Relaxed structures from a DFT study of these cases:
- interstitial O in ZrAl (Cmcm)
- interstitial O next to a vacancy of Zr in ZrAl (Cmcm)
- off-center O on Al's site in ZrAl (Cmcm)
- O at a vacancy of Al near Al on Zr's site in ZrAl (Cmcm)

They can include metastable forms and reference structures, such as a clean host or a free molecule. Learned potentials proposed many of the starting structures, and made any amorphous part.

A periodic cell (Al96OZr96), relaxed in r2SCAN:
193
Lattice="0 0 -17.0987 10.111 -10.9044 -8.5494 -10.111 -10.9044 8.5494" pbc="T T T"
Zr 6.708 -12.644 -22.442
Al 8.429 -10.128 -22.442
Zr 5.051 -14.616 -20.322
Al 5.051 -11.674 -20.3
Al 8.416 -11.675 -20.313
Zr 6.742 -9.17 -20.306
Zr 1.685 -18.082 -18.17
Al 3.386 -15.58 -18.167
Zr 3.365 -12.642 -18.168
Zr 6.745 -12.639 -18.166
Al 1.685 -10.129 -18.164
Al 5.054 -10.129 -18.167
Al 8.429 -10.132 -18.167
Zr 1.685 -7.188 -18.163
Zr 5.056 -7.182 -18.163
Al 3.368 -4.683 -18.169
Zr -0.006 -20.057 -16.032
Al 0.005 -17.125 -16.029
Al 3.365 -17.125 -16.029
Zr 1.685 -14.616 -16.042
Zr 5.056 -14.621 -16.018
Al 1.685 -11.679 -16.03
Al 5.055 -11.684 -16.033
Al 8.433 -11.681 -16.029
Zr -0.003 -9.171 -16.025
Zr 3.374 -9.171 -16.025
Zr 6.739 -9.17 -16.031
Al 0.006 -6.235 -16.025
Al 3.365 -6.235 -16.025
Zr 1.685 -3.724 -16.012
Zr -1.682 -18.084 -13.893
Zr 1.685 -18.097 -13.893
Al -3.384 -15.584 -13.893
Al 0.016 -15.579 -13.893
Al 3.355 -15.579 -13.893
Zr -3.372 -12.646 -13.893
Zr -0.001 -12.641 -13.893
Zr 3.371 -12.641 -13.893
Zr 6.742 -12.646 -13.893
Al -1.69 -10.147 -13.893
Al 1.685 -10.135 -13.893
Al 5.06 -10.147 -13.893
Al 8.428 -10.131 -13.893
Zr -1.72 -7.235 -13.893
Zr 1.685 -7.204 -13.893
Zr 5.091 -7.235 -13.893
Al -3.355 -4.684 -13.893
Al -0.204 -4.738 -13.893
Al 3.575 -4.738 -13.893
O 1.685 -3.198 -13.893
Zr 0.04 -1.77 -13.893
Zr -0.006 -20.057 -11.754
Al -3.371 -17.133 -11.756
Al 0.005 -17.125 -11.757
Al 3.365 -17.125 -11.757
Zr -1.686 -14.621 -11.767
Zr 5.056 -14.621 -11.767
Al -5.062 -11.681 -11.756
Al -1.685 -11.684 -11.752
Al 1.685 -11.679 -11.756
Al 5.055 -11.684 -11.752
Al 8.433 -11.681 -11.756
Zr -3.369 -9.17 -11.754
Zr -0.003 -9.171 -11.761
Zr 3.374 -9.171 -11.761
Zr 6.739 -9.17 -11.754
Al -3.389 -6.228 -11.752
Al 0.006 -6.235 -11.76
Al 3.365 -6.235 -11.76
Zr 1.685 -3.724 -11.773
Zr -5.055 -14.621 -11.744
Zr 1.685 -14.616 -11.743
Zr -1.691 -3.705 -11.728
Zr -1.679 -18.101 -9.627
Zr 1.685 -18.082 -9.616
Al -3.348 -15.582 -9.619
Al -0.015 -15.58 -9.618
Al 3.386 -15.58 -9.618
Zr -6.737 -12.649 -9.604
Zr -3.375 -12.639 -9.619
Zr 0.006 -12.642 -9.617
Zr 3.365 -12.642 -9.617
Zr 6.745 -12.639 -9.619
Al -8.426 -10.114 -9.628
Al -5.059 -10.132 -9.618
Al -1.683 -10.129 -9.618
Al 1.685 -10.129 -9.621
Al 5.054 -10.129 -9.618
Al 8.429 -10.132 -9.618
Zr -5.062 -7.196 -9.609
Zr -1.686 -7.182 -9.623
Zr 1.685 -7.188 -9.622
Zr 5.056 -7.182 -9.623
Al -3.393 -4.677 -9.617
Al 0.002 -4.683 -9.616
Al 3.368 -4.683 -9.616
Zr -0.003 -1.745 -9.632
Zr 0.002 -20.07 -7.477
Al -3.351 -17.132 -7.484
Al -0.002 -17.13 -7.481
Al 3.373 -17.13 -7.481
Zr -5.05 -14.61 -7.508
Zr -1.68 -14.616 -7.463
Zr 1.685 -14.619 -7.497
Zr 5.051 -14.616 -7.463
Al -5.045 -11.675 -7.472
Al -1.681 -11.674 -7.485
Al 1.685 -11.677 -7.479
Al 5.051 -11.674 -7.485
Al 8.416 -11.675 -7.472
Al -8.426 -11.62 -7.514
Zr -6.734 -9.153 -7.482
Zr -3.371 -9.17 -7.48
Zr 0.004 -9.165 -7.483
Zr 3.367 -9.165 -7.483
Zr 6.742 -9.17 -7.48
Al -3.369 -6.228 -7.48
Al 0 -6.228 -7.481
Al 3.37 -6.228 -7.481
Zr -1.686 -3.717 -7.492
Zr 1.685 -3.714 -7.474
Zr -1.684 -18.088 -5.343
Zr 1.685 -18.103 -5.343
Al -3.386 -15.588 -5.343
Al 0.03 -15.583 -5.343
Al 3.341 -15.583 -5.343
Zr -6.781 -12.674 -5.343
Zr -3.338 -12.644 -5.343
Zr -0.01 -12.639 -5.343
Zr 3.381 -12.639 -5.343
Al -8.426 -10.137 -5.343
Al -5.059 -10.128 -5.343
Al -1.676 -10.126 -5.343
Al 1.685 -10.129 -5.343
Al 5.047 -10.126 -5.343
Zr -5.058 -7.18 -5.343
Zr -1.685 -7.193 -5.343
Zr 1.685 -7.186 -5.343
Zr 5.055 -7.193 -5.343
Al -3.357 -4.679 -5.343
Al -0.009 -4.677 -5.343
Al 3.38 -4.677 -5.343
Zr 0.008 -1.739 -5.343
Zr 0.002 -20.07 -3.21
Al -3.351 -17.132 -3.202
Al -0.002 -17.13 -3.206
Al 3.373 -17.13 -3.206
Zr -5.05 -14.61 -3.179
Zr -1.68 -14.616 -3.224
Zr 1.685 -14.619 -3.19
Al -5.045 -11.675 -3.215
Al -1.681 -11.674 -3.201
Al 1.685 -11.677 -3.208
Al -8.426 -11.62 -3.173
Zr -6.734 -9.153 -3.204
Zr -3.371 -9.17 -3.207
Zr 0.004 -9.165 -3.204
Zr 3.367 -9.165 -3.204
Al -3.369 -6.228 -3.206
Al 0 -6.228 -3.206
Al 3.37 -6.228 -3.206
Zr -1.686 -3.717 -3.195
Zr 1.685 -3.714 -3.212
Zr -1.679 -18.101 -1.06
Al -3.348 -15.582 -1.068
Al -0.015 -15.58 -1.069
Zr -6.737 -12.649 -1.083
Zr -3.375 -12.639 -1.068
Zr 0.006 -12.642 -1.07
Al -8.426 -10.114 -1.059
Al -5.059 -10.132 -1.069
Al -1.683 -10.129 -1.068
Zr -5.062 -7.196 -1.077
Zr -1.686 -7.182 -1.064
Al -3.393 -4.677 -1.07
Al 0.002 -4.683 -1.07
Zr -0.003 -1.745 -1.054
Zr -1.691 -3.705 1.041
Al -3.371 -17.133 1.069
Zr -5.055 -14.621 1.057
Zr -1.686 -14.621 1.081
Al -8.426 -11.681 1.061
Al -5.062 -11.681 1.069
Al -1.685 -11.684 1.065
Zr -6.743 -9.165 1.072
Zr -3.369 -9.17 1.067
Al -3.389 -6.228 1.065
Zr -6.749 -12.644 3.206
Al -8.426 -10.136 3.206
Al -5.058 -10.131 3.206
Zr -5.057 -7.183 3.206
Zr -6.743 -9.165 5.34
Al -8.426 -11.681 5.351

A periodic cell (Al96OZr95), relaxed in r2SCAN:
192
Lattice="0 0 -17.0987 10.111 -10.9044 -8.5494 -10.111 -10.9044 8.5494" pbc="T T T"
Zr 6.717 -12.659 -22.431
Al 8.379 -10.131 -22.441
Zr 5.062 -14.618 -20.303
Al 5.031 -11.675 -20.299
Al 8.392 -11.673 -20.314
Zr 6.725 -9.162 -20.293
Zr 1.694 -18.1 -18.167
Al 3.37 -15.576 -18.174
Zr 3.37 -12.641 -18.151
Zr 6.729 -12.645 -18.172
Al 1.699 -10.128 -18.161
Al 5.041 -10.128 -18.161
Al 8.438 -10.131 -18.187
Zr 1.683 -7.181 -18.167
Zr 5.058 -7.181 -18.167
Al 3.37 -4.68 -18.175
Al 8.444 -11.684 -16.052
Zr 1.684 -3.729 -16.061
Zr 0.046 -20.129 -15.977
Al 0.003 -17.153 -16.029
Al 3.37 -17.097 -16.029
Zr 1.682 -14.614 -16.035
Zr 5.058 -14.614 -16.035
Al 1.671 -11.679 -16.025
Al 5.07 -11.679 -16.025
Zr -0.01 -9.164 -16.042
Zr 3.37 -9.178 -16.008
Zr 6.751 -9.164 -16.042
Al 0.006 -6.222 -16.024
Al 3.37 -6.236 -16.04
Zr -1.686 -18.1 -13.893
Zr 1.703 -18.089 -13.886
Al -3.37 -15.589 -13.894
Al 0.004 -15.588 -13.895
Al 3.37 -15.558 -13.892
Zr -3.349 -12.656 -13.893
Zr -0.023 -12.645 -13.889
Zr 3.37 -12.627 -13.896
Zr 6.764 -12.645 -13.889
Al -1.684 -10.131 -13.894
Al 1.654 -10.135 -13.891
Al 5.087 -10.135 -13.891
Al 8.424 -10.131 -13.894
Zr -1.676 -7.177 -13.884
Zr 1.688 -7.211 -13.896
Zr 5.052 -7.211 -13.896
Al -3.388 -4.69 -13.895
Al 0.055 -4.656 -13.877
Al 3.37 -4.717 -13.921
Zr -0.013 -1.707 -13.893
Zr 0.033 -20.107 -11.799
Al -3.367 -17.13 -11.756
Al -0.002 -17.145 -11.756
Al 3.37 -17.084 -11.75
Zr -5.05 -14.622 -11.758
Zr -1.683 -14.618 -11.761
Al -5.009 -11.678 -11.763
Al 1.679 -11.681 -11.758
Al 5.062 -11.681 -11.758
Zr -3.361 -9.152 -11.758
Zr 3.37 -9.17 -11.776
Al -3.379 -6.228 -11.754
Al 0.023 -6.216 -11.756
Al 3.37 -6.216 -11.756
Zr -1.705 -3.71 -11.772
Zr 1.677 -14.618 -11.748
Zr 5.064 -14.618 -11.748
Al -1.715 -11.68 -11.733
Al 8.456 -11.68 -11.733
Zr -0.014 -9.172 -11.736
Zr 6.754 -9.172 -11.736
Zr 1.777 -3.66 -11.736
Zr -6.741 -12.645 -9.702
Zr 0.032 -1.726 -9.675
Zr -1.687 -18.103 -9.621
Zr 1.686 -18.097 -9.619
Al -3.351 -15.581 -9.621
Al -0.017 -15.585 -9.613
Al 3.37 -15.573 -9.609
Zr 0.001 -12.641 -9.623
Zr 3.37 -12.642 -9.62
Zr 6.74 -12.641 -9.623
Al -8.441 -10.15 -9.612
Al -5.041 -10.15 -9.612
Al -1.719 -10.129 -9.594
Al 1.703 -10.133 -9.624
Al 5.038 -10.133 -9.624
Al 8.459 -10.129 -9.594
Zr -5.064 -7.195 -9.618
Zr -1.677 -7.188 -9.622
Zr 1.681 -7.199 -9.613
Zr 5.06 -7.199 -9.613
Al -3.367 -4.685 -9.616
Al -0.005 -4.67 -9.632
Al 3.37 -4.738 -9.581
Zr -3.404 -12.635 -9.547
Zr -6.741 -9.085 -7.562
Zr -0.004 -20.07 -7.489
Al -3.377 -17.126 -7.475
Al -0.006 -17.134 -7.48
Al 3.37 -17.136 -7.481
Zr -5.054 -14.634 -7.511
Zr -1.704 -14.62 -7.458
Zr 1.687 -14.617 -7.481
Zr 5.054 -14.617 -7.481
Al -1.644 -11.683 -7.464
Al 1.683 -11.679 -7.485
Al 5.058 -11.679 -7.485
Al 8.384 -11.683 -7.464
Zr 0.017 -9.157 -7.497
Zr 3.37 -9.175 -7.474
Zr 6.724 -9.157 -7.497
Al -3.373 -6.248 -7.48
Al -0.002 -6.223 -7.482
Al 3.37 -6.241 -7.466
Zr -1.683 -3.721 -7.482
Zr 1.676 -3.71 -7.486
Al -8.212 -11.717 -7.416
Al -5.269 -11.717 -7.416
Zr -3.416 -9.224 -7.427
Zr 3.37 -12.641 -5.351
Zr -1.694 -18.081 -5.335
Zr 1.687 -18.097 -5.345
Al -3.426 -15.561 -5.328
Al 0.018 -15.594 -5.346
Al 3.37 -15.583 -5.343
Zr 0.024 -12.659 -5.333
Zr -3.357 -12.612 -5.344
Al -8.273 -10.136 -5.343
Al -5.208 -10.136 -5.343
Al -1.639 -10.131 -5.342
Al 1.679 -10.132 -5.343
Al 5.062 -10.132 -5.343
Zr -5.074 -7.184 -5.337
Zr -1.685 -7.195 -5.343
Zr 1.685 -7.192 -5.339
Zr 5.056 -7.192 -5.339
Al -3.374 -4.684 -5.346
Al 0 -4.684 -5.344
Al 3.37 -4.67 -5.346
Zr -0.021 -1.751 -5.344
Al -8.281 -11.718 -3.273
Al -5.2 -11.718 -3.273
Zr -0.01 -20.057 -3.208
Al -3.394 -17.121 -3.207
Al 0.009 -17.132 -3.205
Al 3.37 -17.135 -3.208
Zr -5.148 -14.565 -3.187
Zr -1.665 -14.615 -3.223
Zr 1.678 -14.618 -3.204
O -6.741 -12.98 -3.158
Al -1.652 -11.673 -3.215
Al 1.709 -11.675 -3.201
Zr -3.403 -9.203 -3.25
Zr 0.016 -9.162 -3.194
Zr 3.37 -9.161 -3.212
Al -3.368 -6.24 -3.207
Al -0.004 -6.225 -3.207
Al 3.37 -6.225 -3.208
Zr -1.687 -3.713 -3.212
Zr 1.679 -3.718 -3.208
Zr -6.741 -9.049 -3.147
Zr -1.694 -18.092 -1.073
Al -3.366 -15.574 -1.083
Al -0.003 -15.589 -1.067
Zr -3.402 -12.63 -1.126
Zr 0.012 -12.645 -1.074
Al -8.407 -10.15 -1.079
Al -5.074 -10.15 -1.079
Al -1.697 -10.131 -1.088
Zr -5.056 -7.193 -1.069
Zr -1.683 -7.199 -1.072
Al -3.353 -4.68 -1.064
Al -0.019 -4.676 -1.072
Zr 0.033 -1.731 -0.998
Zr -6.741 -12.654 -0.943
Al -1.703 -11.684 1.047
Al -3.369 -17.127 1.067
Zr -5.046 -14.615 1.063
Zr -1.688 -14.625 1.068
Al -8.483 -11.669 1.087
Al -4.998 -11.669 1.087
Zr -6.741 -9.186 1.075
Zr -3.366 -9.166 1.061
Al -3.364 -6.229 1.07
Zr -1.667 -3.716 1.092
Zr -6.741 -12.624 3.205
Al -8.442 -10.126 3.211
Al -5.039 -10.126 3.211
Zr -5.058 -7.192 3.204
Al -8.472 -11.678 5.336
Zr -6.741 -9.187 5.352

A periodic cell (Al96OZr95), relaxed in r2SCAN:
192
Lattice="0 0 -17.0987 10.111 -10.9044 -8.5494 -10.111 -10.9044 8.5494" pbc="T T T"
Zr 6.711 -12.65 -22.442
Al 8.403 -10.14 -22.442
Zr 5.05 -14.616 -20.291
Al 5.041 -11.676 -20.301
Al 8.407 -11.689 -20.327
Zr 6.729 -9.168 -20.299
Zr 1.691 -18.104 -18.168
Al 3.354 -15.575 -18.174
Zr 3.371 -12.645 -18.159
Zr 6.74 -12.64 -18.175
Al 1.7 -10.119 -18.163
Al 5.041 -10.13 -18.161
Al 8.46 -10.131 -18.192
Zr 5.051 -7.189 -18.181
Al 3.38 -4.679 -18.187
Zr 1.693 -7.164 -18.148
Al 8.453 -11.685 -16.053
Zr -0.015 -9.166 -16.053
Zr 1.647 -3.74 -16.104
Zr 0.051 -20.126 -15.985
Al -0.002 -17.151 -16.034
Al 3.368 -17.095 -16.032
Zr 1.677 -14.615 -16.027
Zr 5.058 -14.619 -16.048
Al 1.672 -11.675 -16.031
Al 5.064 -11.686 -16.03
Zr 3.374 -9.163 -16.003
Zr 6.753 -9.174 -16.045
Al -0.013 -6.229 -16.024
Al 3.403 -6.194 -16.013
Zr -1.683 -18.108 -13.893
Zr 1.7 -18.082 -13.893
Al -3.349 -15.59 -13.893
Al -0.006 -15.593 -13.893
Al 3.379 -15.559 -13.893
Zr -3.35 -12.653 -13.893
Zr -0.012 -12.65 -13.893
Zr 3.364 -12.625 -13.893
Zr 6.761 -12.647 -13.893
Al 5.086 -10.158 -13.893
Al -1.667 -10.137 -13.893
Al 1.647 -10.125 -13.893
Al 8.422 -10.139 -13.893
Zr 5.051 -7.27 -13.893
Zr -1.698 -7.188 -13.893
Zr 1.706 -7.188 -13.893
Al -3.399 -4.681 -13.893
Al 0.039 -4.682 -13.893
Al 3.276 -4.524 -13.893
Zr 0.053 -1.725 -13.893
Zr 0.051 -20.126 -11.801
Al -0.002 -17.151 -11.752
Al -3.36 -17.136 -11.76
Al 3.368 -17.095 -11.753
Zr -5.048 -14.623 -11.774
Zr 1.677 -14.615 -11.758
Al -5.01 -11.676 -11.77
Al 1.672 -11.675 -11.754
Al 5.064 -11.686 -11.755
Zr -3.357 -9.155 -11.772
Zr 3.374 -9.163 -11.783
Al -3.368 -6.222 -11.753
Al -0.013 -6.229 -11.761
Al 3.403 -6.194 -11.773
Zr -1.674 -3.709 -11.785
Zr -1.678 -14.619 -11.749
Zr 5.058 -14.619 -11.738
Al -1.7 -11.682 -11.74
Al 8.453 -11.685 -11.732
Zr -0.015 -9.166 -11.732
Zr 6.753 -9.174 -11.74
Zr 1.647 -3.74 -11.681
Zr -6.743 -12.645 -9.715
Zr 0.038 -1.731 -9.683
Zr -1.693 -18.091 -9.607
Zr 1.691 -18.104 -9.617
Al -3.363 -15.586 -9.631
Al 0.007 -15.582 -9.613
Al 3.354 -15.575 -9.611
Zr -3.391 -12.643 -9.574
Zr -0.008 -12.629 -9.604
Zr 3.371 -12.645 -9.626
Zr 6.74 -12.64 -9.611
Al -8.436 -10.152 -9.616
Al -5.033 -10.133 -9.635
Al -1.722 -10.139 -9.594
Al 1.7 -10.119 -9.623
Al 5.041 -10.13 -9.624
Al 8.46 -10.131 -9.594
Zr -5.061 -7.181 -9.623
Zr -1.694 -7.21 -9.61
Zr 1.693 -7.164 -9.638
Zr 5.051 -7.189 -9.605
Al -3.346 -4.679 -9.619
Al -0.054 -4.685 -9.606
Al 3.38 -4.679 -9.598
Zr -6.738 -9.078 -7.571
Zr -0.012 -20.057 -7.472
Al -3.409 -17.134 -7.478
Al 0.012 -17.127 -7.48
Al 3.368 -17.135 -7.477
Zr -5.049 -14.594 -7.513
Zr -1.703 -14.627 -7.482
Zr 1.695 -14.609 -7.466
Zr 5.05 -14.616 -7.494
Al -5.227 -11.662 -7.479
Al 1.704 -11.67 -7.488
Al 5.041 -11.676 -7.484
Al 8.407 -11.689 -7.458
Zr 0.001 -9.18 -7.482
Zr 3.375 -9.157 -7.482
Zr 6.729 -9.168 -7.487
Al -3.38 -6.242 -7.479
Al -0.003 -6.238 -7.481
Al 3.36 -6.226 -7.475
Zr -1.694 -3.718 -7.46
Zr 1.669 -3.716 -7.488
Al -8.179 -11.723 -7.414
Al -1.694 -11.701 -7.444
Zr -3.415 -9.201 -7.441
Zr -1.689 -18.099 -5.343
Zr 1.683 -18.091 -5.343
Al -3.298 -15.585 -5.343
Al 0.003 -15.587 -5.343
Al 3.39 -15.587 -5.343
O -5.053 -14.467 -5.343
Zr -3.497 -12.687 -5.343
Zr 0.052 -12.642 -5.343
Zr 3.362 -12.644 -5.343
Al -8.281 -10.119 -5.343
Al -5.2 -10.148 -5.343
Al -1.682 -10.145 -5.343
Al 1.7 -10.127 -5.343
Al 5.048 -10.129 -5.343
Zr -5.08 -7.194 -5.343
Zr -1.688 -7.194 -5.343
Zr 1.678 -7.2 -5.343
Zr 5.056 -7.186 -5.343
Al -3.396 -4.687 -5.343
Al 0.005 -4.692 -5.343
Al 3.35 -4.67 -5.343
Zr -0.02 -1.756 -5.343
Al -8.179 -11.723 -3.273
Zr -0.012 -20.057 -3.214
Al -3.409 -17.134 -3.209
Al 0.012 -17.127 -3.207
Al 3.368 -17.135 -3.21
Zr -5.049 -14.594 -3.174
Zr -1.703 -14.627 -3.205
Zr 1.695 -14.609 -3.221
Al -5.227 -11.662 -3.208
Al -1.694 -11.701 -3.243
Al 1.704 -11.67 -3.199
Zr -3.415 -9.201 -3.245
Zr 0.001 -9.18 -3.205
Zr 3.375 -9.157 -3.205
Al -3.38 -6.242 -3.208
Al -0.003 -6.238 -3.206
Al 3.36 -6.226 -3.212
Zr -1.694 -3.718 -3.227
Zr 1.669 -3.716 -3.198
Zr -6.738 -9.078 -3.116
Zr -1.693 -18.091 -1.079
Al -3.363 -15.586 -1.056
Al 0.007 -15.582 -1.074
Zr -3.391 -12.643 -1.112
Zr -0.008 -12.629 -1.082
Al -8.436 -10.152 -1.07
Al -5.033 -10.133 -1.052
Al -1.722 -10.139 -1.092
Zr -5.061 -7.181 -1.063
Zr -1.694 -7.21 -1.076
Al -3.346 -4.679 -1.067
Al -0.054 -4.685 -1.081
Zr -6.743 -12.645 -0.971
Zr 0.038 -1.731 -1.004
Al -3.36 -17.136 1.073
Zr -5.048 -14.623 1.087
Zr -1.678 -14.619 1.062
Al -8.475 -11.676 1.081
Al -5.01 -11.676 1.084
Al -1.7 -11.682 1.053
Zr -6.742 -9.184 1.066
Zr -3.357 -9.155 1.085
Al -3.368 -6.222 1.066
Zr -1.674 -3.709 1.098
Zr -6.743 -12.624 3.206
Al -8.437 -10.127 3.206
Al -5.05 -10.128 3.206
Zr -5.049 -7.192 3.206
Al -8.475 -11.676 5.331
Zr -6.742 -9.184 5.346

A periodic cell (Al95OZr96), relaxed in r2SCAN:
192
Lattice="0 0 -17.0987 10.111 -10.9044 -8.5494 -10.111 -10.9044 8.5494" pbc="T T T"
Zr 6.739 -12.65 -22.442
Al 8.413 -10.12 -22.442
Zr 5.046 -14.623 -20.308
Al 5.059 -11.681 -20.304
Al 8.398 -11.663 -20.294
Zr 6.73 -9.148 -20.304
Al 3.37 -15.585 -18.152
Zr 6.743 -12.653 -18.158
Zr 3.37 -12.644 -18.168
Al 1.668 -10.142 -18.161
Al 5.073 -10.142 -18.161
Al 8.392 -10.12 -18.152
Zr 1.7 -7.215 -18.162
Zr 5.041 -7.215 -18.162
Zr 1.69 -18.104 -18.146
Al 3.37 -4.66 -18.054
Zr -0.042 -20.052 -16.059
Al -0.029 -17.121 -16.029
Al 3.37 -17.14 -16.015
Zr 1.681 -14.625 -16.006
Zr 5.059 -14.625 -16.006
Al 1.685 -11.689 -16.028
Al 5.055 -11.689 -16.028
Al 8.425 -11.682 -16.024
Zr 0.008 -9.169 -16.001
Zr 3.37 -9.189 -16.036
Zr 6.733 -9.169 -16.001
Al 3.37 -6.286 -15.992
Al 0.005 -6.222 -16.015
Zr 1.829 -3.792 -15.635
Zr -1.721 -18.085 -13.893
Zr 1.657 -18.07 -13.893
Al -3.382 -15.565 -13.893
Al -0.069 -15.563 -13.893
Al 3.37 -15.588 -13.893
Zr 3.37 -12.654 -13.893
Zr -3.398 -12.636 -13.893
Zr 0 -12.637 -13.893
Zr 6.741 -12.637 -13.893
Al -1.713 -10.14 -13.893
Al 1.705 -10.143 -13.893
Al 5.036 -10.143 -13.893
Al 8.454 -10.14 -13.893
Zr -1.717 -7.217 -13.893
Zr 1.667 -7.192 -13.893
Zr 5.074 -7.192 -13.893
Al -3.369 -4.683 -13.893
Al -0.181 -4.713 -13.893
Zr -0.074 -1.735 -13.893
Zr 1.829 -3.792 -12.15
Al -0.029 -17.121 -11.756
Al 3.37 -17.14 -11.77
Zr 1.681 -14.625 -11.78
Zr 5.059 -14.625 -11.78
Al -1.685 -11.682 -11.762
Al 1.685 -11.689 -11.757
Al 5.055 -11.689 -11.757
Al 8.425 -11.682 -11.762
Zr 0.008 -9.169 -11.785
Zr 6.733 -9.169 -11.785
Al 3.37 -6.286 -11.793
Al 0.005 -6.222 -11.771
Zr -0.042 -20.052 -11.726
Al -3.403 -17.107 -11.732
Zr -5.091 -14.613 -11.748
Zr -1.729 -14.623 -11.693
Al -5.091 -11.687 -11.732
Zr -3.388 -9.182 -11.739
Zr 3.37 -9.189 -11.749
Al -3.391 -6.235 -11.749
Zr -1.724 -3.7 -11.714
Al 3.37 -4.66 -9.731
Al 0.13 -4.64 -9.696
Zr -1.702 -18.072 -9.609
Zr 1.69 -18.104 -9.639
Al 0.038 -15.589 -9.623
Al 3.37 -15.585 -9.634
Zr -0.002 -12.653 -9.628
Zr 6.743 -12.653 -9.628
Zr -3.359 -12.622 -9.622
Zr 3.37 -12.644 -9.618
Al -8.405 -10.141 -9.593
Al -5.076 -10.141 -9.593
Al -1.651 -10.12 -9.634
Al 1.668 -10.142 -9.624
Al 5.073 -10.142 -9.624
Al 8.392 -10.12 -9.634
Zr -5.06 -7.199 -9.597
Zr -1.669 -7.168 -9.627
Zr 1.7 -7.215 -9.623
Zr 5.041 -7.215 -9.623
Al -3.408 -4.684 -9.613
Zr -0.012 -1.718 -9.614
Al -3.5 -15.545 -9.54
Zr -6.741 -12.665 -9.529
Zr 0.018 -20.086 -7.498
Al -3.375 -17.127 -7.465
Al 0.021 -17.139 -7.487
Al 3.37 -17.134 -7.492
Zr -1.646 -14.604 -7.522
Zr 1.695 -14.623 -7.477
Zr 5.046 -14.623 -7.477
Al -8.498 -11.688 -7.456
Al -4.984 -11.688 -7.456
Al -1.657 -11.663 -7.492
Al 1.682 -11.681 -7.482
Al 5.059 -11.681 -7.482
Al 8.398 -11.663 -7.492
Zr 3.37 -9.166 -7.503
Zr -3.328 -9.147 -7.51
Zr 0.011 -9.148 -7.482
Zr 6.73 -9.148 -7.482
Al -3.341 -6.216 -7.48
Al 0.032 -6.202 -7.504
Al 3.37 -6.215 -7.502
Zr -1.641 -3.719 -7.543
Zr 1.72 -3.708 -7.488
Zr -6.741 -9.187 -7.423
Zr -5.199 -14.697 -7.086
Zr -1.653 -18.121 -5.343
Zr 1.694 -18.1 -5.343
Al -3.189 -15.618 -5.343
Al -0.001 -15.587 -5.343
Al 3.37 -15.591 -5.343
O -6.741 -14.46 -5.343
Zr -3.297 -12.639 -5.343
Zr 0.002 -12.65 -5.343
Zr 3.37 -12.649 -5.343
Zr -6.741 -12.381 -5.343
Al -8.55 -10.068 -5.343
Al -4.931 -10.068 -5.343
Al -1.672 -10.12 -5.343
Al 1.697 -10.127 -5.343
Al 5.043 -10.127 -5.343
Zr -5.028 -7.166 -5.343
Zr -1.65 -7.18 -5.343
Zr 1.687 -7.182 -5.343
Zr 5.054 -7.182 -5.343
Al -3.301 -4.659 -5.343
Al 0.012 -4.661 -5.343
Al 3.37 -4.69 -5.343
Zr 0.028 -1.731 -5.343
Zr -5.199 -14.697 -3.601
Zr -6.741 -9.187 -3.264
Zr 0.018 -20.086 -3.189
Al -3.375 -17.127 -3.221
Al 0.021 -17.139 -3.199
Al 3.37 -17.134 -3.195
Zr -1.646 -14.604 -3.165
Zr 1.695 -14.623 -3.209
Al -8.498 -11.688 -3.23
Al -4.984 -11.688 -3.23
Al -1.657 -11.663 -3.195
Al 1.682 -11.681 -3.205
Zr 3.37 -9.166 -3.183
Zr -3.328 -9.147 -3.177
Zr 0.011 -9.148 -3.205
Al -3.341 -6.216 -3.207
Al 0.032 -6.202 -3.182
Al 3.37 -6.215 -3.184
Zr 1.72 -3.708 -3.198
Zr -1.641 -3.719 -3.144
Zr -6.741 -12.665 -1.158
Zr -1.702 -18.072 -1.077
Al 0.038 -15.589 -1.064
Al -3.5 -15.545 -1.147
Zr -0.002 -12.653 -1.059
Zr -3.359 -12.622 -1.064
Al -8.405 -10.141 -1.094
Al -5.076 -10.141 -1.094
Al -1.651 -10.12 -1.053
Zr -5.06 -7.199 -1.09
Zr -1.669 -7.168 -1.06
Al -3.408 -4.684 -1.074
Zr -0.012 -1.718 -1.073
Al 0.13 -4.64 -0.99
Al -3.403 -17.107 1.045
Zr -1.729 -14.623 1.006
Al -8.39 -11.687 1.046
Al -5.091 -11.687 1.046
Zr -1.724 -3.7 1.027
Zr -5.091 -14.613 1.061
Al -1.685 -11.682 1.075
Zr -6.741 -9.162 1.055
Zr -3.388 -9.182 1.052
Al -3.391 -6.235 1.062
Zr -6.741 -12.656 3.206
Al -8.408 -10.136 3.206
Al -5.073 -10.136 3.206
Zr -5.064 -7.195 3.206
Al -8.39 -11.687 5.366
Zr -6.741 -9.162 5.357
